First-principles data

According to r2SCAN meta-GGA, orthorhombic Mg<sub>2</sub>LaZnHg (Cmcm) (remark: doubtful: the cell and its end members may not have kept one structure) has a ΔH<sub>mix</sub> relative to Mg<sub>2</sub>LaZn<sub>2</sub> (I4/mmm) and Mg<sub>2</sub>LaHg<sub>2</sub> (I4/mmm) of -2.706 meV per atom.

At the r2SCAN meta-GGA level, orthorhombic ordered Mg<sub>2</sub>Zn<sub>1.5</sub>Hg<sub>0.5</sub>La (Amm2) (remark: doubtful: the cell and its end members may not have kept one structure) shows a ΔH<sub>mix</sub> relative to Mg<sub>2</sub>LaZn<sub>2</sub> (I4/mmm) and Mg<sub>2</sub>LaHg<sub>2</sub> (I4/mmm) of -0.928 meV per atom.

According to DFT (PBEsol), Mg4La2ZnHg3 (Amm2) (remark: doubtful: the cell and its end members may not have kept one structure) has a ΔH<sub>mix</sub> relative to Mg<sub>2</sub>LaZn<sub>2</sub> (I4/mmm) and Mg<sub>2</sub>LaHg<sub>2</sub> (I4/mmm) of -0.786 meV per atom.